DFT results

Within transition-state theory on rev-vdW-DF2//r²SCAN+rVV10, the reaction Al-O-H* + TiCl4 → Al-O-TiCl3* + HCl (next cycle's ligand exchange; following O-H* + AlMe3 → O-AlMe2* + CH4 and then O-AlMe2* + H2O → O-AlMe(OH)* + CH4 and then O-AlMe(OH)* + H2O → O-Al(OH)2* + CH4; the grafted Al is bonded to one O and one OH of the surface) on OH-terminated α-cristobalite SiO₂(101) with 4.9 OH nm⁻² as single silanols (1.63 nm² cell) (remark: r2SCAN+rVV10 missed its lab check on barriers; the starting surface has a lower form) is found to have a common logarithm of the reaction rate in s⁻¹ per open site under 1 Torr of reactant gas at 300 °C of 4.2, a common logarithm of the reaction rate in s⁻¹ per open site under 1 Torr of reactant gas at 400 °C of 3.8, a log10 of the rate constant (s⁻¹) for reaction from the adsorbed state at 100 °C of 6.7, a log10 of the rate constant (s⁻¹) for reaction from the adsorbed state at 200 °C of 8.1, a log10 of the rate constant (s⁻¹) for reaction from the adsorbed state at 300 °C of 9.1 and a log10 of the rate constant (s⁻¹) for reaction from the adsorbed state at 400 °C of 9.7.
The reaction SiH2Cl2(g) + Cl* → H* + SiHCl3(g) (exchange with a surface group; the two bonds swap partners) at a surface Sn atom next to Ge on Cl-covered Ge(001)-2×1 (2.56 nm² cell) was studied in transition-state theory on ωB97M-V//r²SCAN+rVV10 (remark: not checked against measurements), where its common logarithm of the barrier-crossing frequency per free site, in s⁻¹, from the gas at 1 Torr and 300 °C equals -9.5, its common logarithm of the barrier-crossing frequency per free site, in s⁻¹, from the gas at 1 Torr and 400 °C equals -7.9, its common logarithm of the barrier-crossing frequency per free site, in s⁻¹, from the gas at 1 Torr and 500 °C equals -6.8, its log10 of the rate constant in s⁻¹ from the adsorbed state at 300 °C equals -0.6, its log10 of the rate constant in s⁻¹ from the adsorbed state at 400 °C equals 1.2 and its log10 of the rate constant in s⁻¹ from the adsorbed state at 500 °C equals 2.6.
The etch step (*Ge)2(*GeH)Ge(NH2) + HCl(g) → (*Ge)2GeCl(NH2) + *GeH2 (HCl breaking the Ge-Ge dimer bond) on Ge(100)-(2×1):H with one H per dimer atom (1.28 nm² cell) was studied in transition-state theory on HSE06-D3(BJ)//r²SCAN+rVV10 (remark: r2SCAN+rVV10 missed its lab check on barriers; a higher saddle may lie on the way), where its log10 of the elementary-step rate per free surface site in s⁻¹ from the gas at p = 1 Torr and T = 250 °C equals -5.6 and its log10 of the elementary-step rate per free surface site in s⁻¹ from the gas at p = 1 Torr and T = 600 °C equals -2.2.
The reaction GaCl(g) + H* → GaHCl* (insertion in a surface bond) at a surface Al atom on H-covered AlN(0001) (H on three top atoms in four, 1.00 nm² cell) was studied in transition-state theory on r²SCAN+rVV10 (remark: not checked against measurements; a lower path may exist; other bonds change too), where its common logarithm of the barrier-crossing frequency per free site, in s⁻¹, from the gas at 1 Torr and 1100 °C equals 2.0, its common logarithm of the barrier-crossing frequency per free site, in s⁻¹, from the gas at 1 Torr and 1350 °C equals 2.0 and its common logarithm of the barrier-crossing frequency per free site, in s⁻¹, from the gas at 1 Torr and 1600 °C equals 2.1.
Within transition-state theory on HSE06-D3(BJ)//r²SCAN+rVV10 with a ωB97M-V cluster correction, the etch step (*Si)2(*SiI)SiI + Br(g) → (*Si)2SiIBr + *SiI• (Br• breaking the Si-Si dimer bond) on Si(100)-(2×1), with one I on each dimer atom (1.18 nm² cell) (remark: r2SCAN+rVV10 missed its lab check on barriers; includes the strain of a crowded layer; semilocal DFT tends to lower or remove radicals' barriers; without the halogen atom's spin-orbit coupling) is found to have a log10 of the gas-surface reaction rate per open site in s⁻¹ at 1 Torr and 25 °C, gas phase as the initial state of -4.8, a log10 of the gas-surface reaction rate per open site in s⁻¹ at 1 Torr and 250 °C, gas phase as the initial state of -1.3 and a log10 of the gas-surface reaction rate per open site in s⁻¹ at 1 Torr and 600 °C, gas phase as the initial state of 0.6.
The ligand transfer O* + GeF4 → O-GeF3* + F*, which hands F to a top Mo atom (originally bonded to 6 O) on clean α-MoO₃(010) surface (1.29 nm² cell) was studied in transition-state theory on HSE06-D3(BJ)//r²SCAN+rVV10 (remark: not checked against measurements; the slab may be too thin), where its log10 of the gas-surface reaction rate per open site in s⁻¹ at 1 Torr and 150 °C, gas phase as the initial state equals -7.8, its log10 of the gas-surface reaction rate per open site in s⁻¹ at 1 Torr and 250 °C, gas phase as the initial state equals -6.1, its log10 of the gas-surface reaction rate per open site in s⁻¹ at 1 Torr and 350 °C, gas phase as the initial state equals -5.0, its log10 of the rate constant (s⁻¹) from the adsorbed state at 150 °C equals 0.5, its log10 of the rate constant (s⁻¹) from the adsorbed state at 250 °C equals 2.6 and its log10 of the rate constant (s⁻¹) from the adsorbed state at 350 °C equals 4.0.
The reaction AsH3(g) + Cl* → AsH2* + HCl(g) (exchange with a surface group; the molecule's H atom bonds to the surface group's Cl atom, and the rest of the molecule stays on the surface) at a surface Ga atom on otherwise clean GaSb(110) (a neighbouring Sb bears H, 1.58 nm² cell) was studied in transition-state theory on r²SCAN+rVV10 (remark: not checked against measurements; the products lie above the transition state), where its common logarithm of the barrier-crossing frequency per free site, in s⁻¹, from the gas at 1 Torr and 400 °C equals 2.3, its common logarithm of the barrier-crossing frequency per free site, in s⁻¹, from the gas at 1 Torr and 550 °C equals 2.5, its common logarithm of the barrier-crossing frequency per free site, in s⁻¹, from the gas at 1 Torr and 700 °C equals 2.7, its log10 of the rate constant in s⁻¹ from the adsorbed state at 400 °C equals 7.2, its log10 of the rate constant in s⁻¹ from the adsorbed state at 550 °C equals 8.4 and its log10 of the rate constant in s⁻¹ from the adsorbed state at 700 °C equals 9.2.
The ligand transfer F* + NbCl5 → Cl* + NbFCl4, which hands Cl to a top Al atom (originally bonded to 4 F and 2 O) on AlOF in the amorphous phase (1.39 nm² cell) was studied in transition-state theory on rev-vdW-DF2//r²SCAN+rVV10 (remark: r2SCAN+rVV10 missed its lab check on barriers; a higher saddle may lie on the way; a lower path may exist; one site of one small amorphous model; the barrier may be largely the molecule's release from another site; the products lie above the transition state; the starting site has a lower form), where its log10 of the gas-surface reaction rate per open site in s⁻¹ at 1 Torr and 250 °C, gas phase as the initial state equals -0.4, its log10 of the gas-surface reaction rate per open site in s⁻¹ at 1 Torr and 350 °C, gas phase as the initial state equals -0.4, its log10 of the rate constant (s⁻¹) from the adsorbed state at 150 °C equals -3.4, its log10 of the rate constant (s⁻¹) from the adsorbed state at 250 °C equals -0.4 and its log10 of the rate constant (s⁻¹) from the adsorbed state at 350 °C equals 1.6.
Within transition-state theory on rev-vdW-DF2//r²SCAN+rVV10, the reaction N-H* + InCp → N-In* + CpH (first ligand exchange) on β-Si3N4(0001) with 6.0 NH2 and 6.0 NH per nm² (1.50 nm² cell) (remark: r2SCAN+rVV10 missed its lab check on barriers; the products lie above the transition state) is found to have a common logarithm of the reaction rate in s⁻¹ per open site under 1 Torr of reactant gas at 100 °C of -8.2, a common logarithm of the reaction rate in s⁻¹ per open site under 1 Torr of reactant gas at 200 °C of -6.2, a common logarithm of the reaction rate in s⁻¹ per open site under 1 Torr of reactant gas at 300 °C of -4.9, a common logarithm of the reaction rate in s⁻¹ per open site under 1 Torr of reactant gas at 400 °C of -4.0, a log10 of the rate constant (s⁻¹) for reaction from the adsorbed state at 100 °C of -1.6 and a log10 of the rate constant (s⁻¹) for reaction from the adsorbed state at 200 °C of 1.2.
Within transition-state theory on HSE06-D3(BJ)//r²SCAN+rVV10, the reaction OH* + H2S → SH* + H2O (surface group's replacement) on hydroxylated rutile-SnO₂(110) carrying 4.7 terminal OH nm⁻² and 4.7 bridging OH nm⁻² (1.29 nm² cell) (remark: not checked against measurements; sensitive to the slab's thickness) is found to have a common logarithm of the barrier-crossing frequency per free site, in s⁻¹, from the gas at 1 Torr and 100 °C of -9.6, a common logarithm of the barrier-crossing frequency per free site, in s⁻¹, from the gas at 1 Torr and 200 °C of -7.2, a common logarithm of the barrier-crossing frequency per free site, in s⁻¹, from the gas at 1 Torr and 300 °C of -5.6, a common logarithm of the barrier-crossing frequency per free site, in s⁻¹, from the gas at 1 Torr and 400 °C of -4.5, a log10 of the rate constant in s⁻¹ from the adsorbed state at 100 °C of -4.4 and a log10 of the rate constant in s⁻¹ from the adsorbed state at 200 °C of -1.1.
The reaction O-H* + SiH2Cl2 → O-SiH2Cl* + HCl (first ligand exchange) on chlorinated α-Al2O3(0001), with 5.1 terminal Cl and 5.1 bridging OH per nm² (1.37 nm² cell) was studied in transition-state theory on rev-vdW-DF2//r²SCAN+rVV10 (remark: r2SCAN+rVV10 missed its lab check on barriers), where its common logarithm of the reaction rate in s⁻¹ per open site under 1 Torr of reactant gas at 100 °C equals -23.7, its common logarithm of the reaction rate in s⁻¹ per open site under 1 Torr of reactant gas at 200 °C equals -18.7, its common logarithm of the reaction rate in s⁻¹ per open site under 1 Torr of reactant gas at 300 °C equals -15.4, its common logarithm of the reaction rate in s⁻¹ per open site under 1 Torr of reactant gas at 400 °C equals -13.0, its log10 of the rate constant (s⁻¹) for reaction from the adsorbed state at 100 °C equals -14.8 and its log10 of the rate constant (s⁻¹) for reaction from the adsorbed state at 200 °C equals -9.3.
The ligand transfer O* + PCl3 → O-PCl2* + Cl*, which hands Cl to a top In atom (originally bonded to 5 O) on clean In₂O₃(111), bixbyite (D5_3) structure (1.78 nm² cell) was studied in transition-state theory on RPBE//r²SCAN+rVV10 (remark: not checked against measurements; a barrierless path may exist; the barrier may be largely the molecule's release from another site; the ligand ends on another atom), where its log10 of the gas-surface reaction rate per open site in s⁻¹ at 1 Torr and 150 °C, gas phase as the initial state equals -13.2, its log10 of the gas-surface reaction rate per open site in s⁻¹ at 1 Torr and 250 °C, gas phase as the initial state equals -10.4 and its log10 of the gas-surface reaction rate per open site in s⁻¹ at 1 Torr and 350 °C, gas phase as the initial state equals -8.4.
The etch step SF6(g) → 2 F (each on 2 Ni) + SF4 (on 2 Ni), where the SF4 is held only through its F, with no bond from its S to the surface (SF6 breaking its S-F bond) on (100)-oriented nickel with a clean surface (0.96 nm² cell) was studied in transition-state theory on r²SCAN+rVV10 (remark: not checked against measurements), where its log10 of the gas-surface reaction rate per open site in s⁻¹ at 1 Torr and 25 °C, gas phase as the initial state equals 4.2, its log10 of the gas-surface reaction rate per open site in s⁻¹ at 1 Torr and 250 °C, gas phase as the initial state equals 4.2, its log10 of the gas-surface reaction rate per open site in s⁻¹ at 1 Torr and 600 °C, gas phase as the initial state equals 4.5, its log10 of the rate constant (s⁻¹) from the adsorbed state at 25 °C equals 10.4 and its log10 of the rate constant (s⁻¹) from the adsorbed state at 250 °C equals 11.9.
Within transition-state theory on HSE06-D3(BJ)//r²SCAN+rVV10, the etch step CH2F2(g) → CH2F (on 1 O and 1 Ti) + F (on 1 Ti) (CH2F2 breaking its C-F bond) on tetragonal SrTiO₃(001) exposing a bare TiO₂ surface plane (1.21 nm² cell) (remark: not checked against measurements) is found to have a log10 of the gas-surface reaction rate per open site in s⁻¹ at 1 Torr and 25 °C, gas phase as the initial state of -15.2, a log10 of the gas-surface reaction rate per open site in s⁻¹ at 1 Torr and 250 °C, gas phase as the initial state of -8.3, a log10 of the gas-surface reaction rate per open site in s⁻¹ at 1 Torr and 600 °C, gas phase as the initial state of -4.3, a log10 of the rate constant (s⁻¹) from the adsorbed state at 25 °C of -12.1, a log10 of the rate constant (s⁻¹) from the adsorbed state at 250 °C of -1.6 and a log10 of the rate constant (s⁻¹) from the adsorbed state at 600 °C of 4.1.
The reaction H2O(g) + C2H5* → OH* + C2H6(g) (exchange with a surface group; the molecule's H atom bonds to the surface group's C atom, and the rest of the molecule stays on the surface) at a surface Ga atom on H/GaN(0001), with the reaction site excluded from the H coverage (H on three top atoms in four, a neighbouring Ga bears H, 1.05 nm² cell) was studied in transition-state theory on HSE06-D3(BJ)//r²SCAN+rVV10 (remark: not checked against measurements), where its common logarithm of the barrier-crossing frequency per free site, in s⁻¹, from the gas at 1 Torr and 700 °C equals 4.0, its common logarithm of the barrier-crossing frequency per free site, in s⁻¹, from the gas at 1 Torr and 900 °C equals 3.8, its common logarithm of the barrier-crossing frequency per free site, in s⁻¹, from the gas at 1 Torr and 1100 °C equals 3.6, its log10 of the rate constant in s⁻¹ from the adsorbed state at 700 °C equals 7.8, its log10 of the rate constant in s⁻¹ from the adsorbed state at 900 °C equals 8.6 and its log10 of the rate constant in s⁻¹ from the adsorbed state at 1100 °C equals 9.2.
The reaction SiCl4 → SiCl3* + Cl* (dissociative adsorption) on unpassivated Co(0001) surface (0.84 nm² cell) was studied in transition-state theory on r²SCAN+rVV10 (remark: this method missed its lab check on barriers), where its common logarithm of the barrier-crossing frequency per free site, in s⁻¹, from the gas at 1 Torr and 100 °C equals 2.6, its common logarithm of the barrier-crossing frequency per free site, in s⁻¹, from the gas at 1 Torr and 200 °C equals 2.5, its common logarithm of the barrier-crossing frequency per free site, in s⁻¹, from the gas at 1 Torr and 300 °C equals 2.5, its common logarithm of the barrier-crossing frequency per free site, in s⁻¹, from the gas at 1 Torr and 400 °C equals 2.5, its log10 of the rate constant in s⁻¹ from the adsorbed state at 100 °C equals 6.9 and its log10 of the rate constant in s⁻¹ from the adsorbed state at 200 °C equals 8.1.
The reaction PH3(g) → PH2* + H* (dissociative adsorption; PH2 goes to the In rest atom and H to the In adatom) at an adatom and the nearest rest atom (bare In and bare In) on clean InN(0001)-2×2 with In adatoms (1.30 nm² cell) was studied in transition-state theory on rev-vdW-DF2//r²SCAN+rVV10 (remark: r2SCAN+rVV10 missed its lab check on barriers; its electronic state is in doubt), where its common logarithm of the barrier-crossing frequency per free site, in s⁻¹, from the gas at 1 Torr and 400 °C equals 3.1, its common logarithm of the barrier-crossing frequency per free site, in s⁻¹, from the gas at 1 Torr and 550 °C equals 3.0 and its common logarithm of the barrier-crossing frequency per free site, in s⁻¹, from the gas at 1 Torr and 700 °C equals 3.0.
Within transition-state theory on r²SCAN+rVV10, the reaction O-Ti(OiPr)3* + H2O → O-Ti(OH)(OiPr)2* + iPrOH (co-reactant's ligand exchange; following O-H* + Ti(OiPr)4 → O-Ti(OiPr)3* + iPrOH; the grafted Ti is bonded to two O and one OH of the surface) on amorphous Ta₂O₅ with 4.7 OH/nm² (1.27 nm² cell) (remark: this method missed its lab check on barriers; one patch of a glass that a learned potential made; the barrier may be largely the molecule's release from another site; the products lie above the transition state) is found to have a common logarithm of the barrier-crossing frequency per free site, in s⁻¹, from the gas at 1 Torr and 100 °C of 0.0, a common logarithm of the barrier-crossing frequency per free site, in s⁻¹, from the gas at 1 Torr and 200 °C of 0.4, a common logarithm of the barrier-crossing frequency per free site, in s⁻¹, from the gas at 1 Torr and 300 °C of 0.7, a common logarithm of the barrier-crossing frequency per free site, in s⁻¹, from the gas at 1 Torr and 400 °C of 0.9, a log10 of the rate constant in s⁻¹ from the adsorbed state at 100 °C of 1.8 and a log10 of the rate constant in s⁻¹ from the adsorbed state at 200 °C of 4.0.
The etch step *Mg + *OH + HF(g) → *Mg-F + H2O(g) (HF turning OH into H2O) on hydroxylated MgO(111) with 13.1 μ-OH per nm² (0.91 nm² cell) was studied in transition-state theory on rev-vdW-DF2//r²SCAN+rVV10 (remark: not checked against measurements; the saddle may be that of another motion), where its log10 of the elementary-step rate per free surface site in s⁻¹ from the gas at p = 1 Torr and T = 250 °C equals 0.9, its log10 of the elementary-step rate per free surface site in s⁻¹ from the gas at p = 1 Torr and T = 600 °C equals 1.9, its log10 of the rate constant in s⁻¹ for reaction from the adsorbed state at 25 °C equals -5.0, its log10 of the rate constant in s⁻¹ for reaction from the adsorbed state at 250 °C equals 2.9 and its log10 of the rate constant in s⁻¹ for reaction from the adsorbed state at 600 °C equals 7.1.
Within transition-state theory on r²SCAN+rVV10, the reaction O-Ti(OtBu)3* + H2O → O-Ti(OH)(OtBu)2* + tBuOH (co-reactant's ligand exchange; following O-H* + Ti(OtBu)4 → O-Ti(OtBu)3* + tBuOH; the grafted Ti is bonded to one O and one OH of the surface) on hydroxylated anatase TiO2(001), with 4.7 terminal OH per nm² (1.28 nm² cell) (remark: this method missed its lab check on barriers; the products lie above the transition state) is found to have a common logarithm of the barrier-crossing frequency per free site, in s⁻¹, from the gas at 1 Torr and 100 °C of 4.9, a common logarithm of the barrier-crossing frequency per free site, in s⁻¹, from the gas at 1 Torr and 200 °C of 4.2, a common logarithm of the barrier-crossing frequency per free site, in s⁻¹, from the gas at 1 Torr and 300 °C of 3.8, a common logarithm of the barrier-crossing frequency per free site, in s⁻¹, from the gas at 1 Torr and 400 °C of 3.5, a log10 of the rate constant in s⁻¹ from the adsorbed state at 100 °C of 7.9 and a log10 of the rate constant in s⁻¹ from the adsorbed state at 200 °C of 8.9.
The reaction SiH2Cl2(g) → SiHCl2* + H* (dissociative adsorption; SiHCl2 goes to the B atom and H to the Ge atom) at the two atoms of one dimer (bare Ge and bare B) on clean Ge(001)-(2×1) surface (2.56 nm² cell) was studied in transition-state theory on RPBE//r²SCAN+rVV10 (remark: r2SCAN+rVV10 missed its lab check on barriers; a higher saddle may lie on the way; one fragment hasn't reached its own site; the saddle covers only a later part of the step), where its common logarithm of the barrier-crossing frequency per free site, in s⁻¹, from the gas at 1 Torr and 300 °C equals -2.3, its common logarithm of the barrier-crossing frequency per free site, in s⁻¹, from the gas at 1 Torr and 400 °C equals -1.7 and its common logarithm of the barrier-crossing frequency per free site, in s⁻¹, from the gas at 1 Torr and 500 °C equals -1.3.
Within transition-state theory on r²SCAN+rVV10, the etch step PF3(g) → F (on 2 Mo) + PF2 (near the surface, with no covalent bond to it) (PF3 breaking its P-F bond) on S-deficient monolayer MoS₂ lacking one in 16 of the top-layer S atoms (1.40 nm² cell) (remark: not checked against measurements) is found to have a log10 of the elementary-step rate per free surface site in s⁻¹ from the gas at p = 1 Torr and T = 25 °C of -18.7, a log10 of the elementary-step rate per free surface site in s⁻¹ from the gas at p = 1 Torr and T = 250 °C of -9.7, a log10 of the elementary-step rate per free surface site in s⁻¹ from the gas at p = 1 Torr and T = 600 °C of -4.6, a log10 of the rate constant in s⁻¹ for reaction from the adsorbed state at 25 °C of -12.1, a log10 of the rate constant in s⁻¹ for reaction from the adsorbed state at 250 °C of -1.6 and a log10 of the rate constant in s⁻¹ for reaction from the adsorbed state at 600 °C of 3.9.
Within transition-state theory on rev-vdW-DF2//r²SCAN+rVV10, the ligand transfer F* + SnCl4 → Cl* + SnFCl3, which hands Cl to a top Hf atom (originally bonded to 6 F) on HfF4(100) (1.52 nm² cell) (remark: r2SCAN+rVV10 missed its lab check on barriers; a higher saddle may lie on the way; the products lie above the transition state) is found to have a log10 of the gas-surface reaction rate per open site in s⁻¹ at 1 Torr and 150 °C, gas phase as the initial state of -0.9, a log10 of the gas-surface reaction rate per open site in s⁻¹ at 1 Torr and 250 °C, gas phase as the initial state of -0.7, a log10 of the gas-surface reaction rate per open site in s⁻¹ at 1 Torr and 350 °C, gas phase as the initial state of -0.6, a log10 of the rate constant (s⁻¹) from the adsorbed state at 150 °C of 6.3, a log10 of the rate constant (s⁻¹) from the adsorbed state at 250 °C of 7.4 and a log10 of the rate constant (s⁻¹) from the adsorbed state at 350 °C of 8.1.
Within transition-state theory on HSE06-D3(BJ)//r²SCAN+rVV10, the ligand transfer F* + SOCl2 → Cl* + SOFCl, which hands Cl to a top Mg atom (originally bonded to 5 F) on MgF₂(110) slab (1.58 nm² cell) (remark: r2SCAN+rVV10 missed its lab check on barriers; a lower path may exist; the products lie above the transition state) is found to have a log10 of the gas-surface reaction rate per open site in s⁻¹ at 1 Torr and 250 °C, gas phase as the initial state of -1.5, a log10 of the gas-surface reaction rate per open site in s⁻¹ at 1 Torr and 350 °C, gas phase as the initial state of -1.1, a log10 of the rate constant (s⁻¹) from the adsorbed state at 150 °C of -2.0, a log10 of the rate constant (s⁻¹) from the adsorbed state at 250 °C of 0.8 and a log10 of the rate constant (s⁻¹) from the adsorbed state at 350 °C of 2.8.